First-principles data

monoclinic hafnium dioxide, N–N defect pair (N_i–N_i), charge -1, spin 1/2, about Ci symmetry, nucleus: O with 3 Hf at 2.06 to 2.11 Å and 1 N at 2.34 Å, 2.34 Å from the atom with the most spin, mean of 2 alike by r2SCAN on HSE06 geometries => eQV_zz/h at the ¹⁷O nucleus 2.15 MHz, Voronoi spin population of the atom 0.027 electrons
breakdown of Mo(PF2)(PF3)2 already adsorbed on molybdenum (110) into Mo(PF2)(PF3)* and PF3* by rev-vdW-DF2 (remark: further bonds break past the saddle) => molybdenum-fluorine distance in the activated complex (bond being broken) 2.53 Å, absolute value of the transition-state imaginary frequency, frozen slab 35 cm-1, total net Bader charge of the adsorbed species in the TS geometry -1.19 e, ΔZPE‡ (forward) -0.02 eV
elemental silicon (Si) in P6_3/mmc, interstitial He at the I3 (T2) stacking fault on (0001), charge 0, relative to its lowest site in the bulk by PBEsol on rescaled r2SCAN geometries (VASP) (remark: not checked against measurements) => E_seg (0.0 Å from the fault midplane, coordinated by 6 Si) -0.003 eV
SiO2 in the amorphous state, reaction Si-O + HCl → Si-Cl + H-O of one molecule with one Si-O bond, at one 1.62 Å bond picked for a low transition state, with the attacked Si bonded to 4 O, and the leaving O to 2 Si at an angle of 128° to the bond, before the molecule comes by r2SCAN+rVV10 (remark: a learned potential made the glass) => Bader atomic charge Q of the attacked silicon centre 3.26 e, atoms-in-molecules (AIM) net charge of the leaving oxygen -1.62 e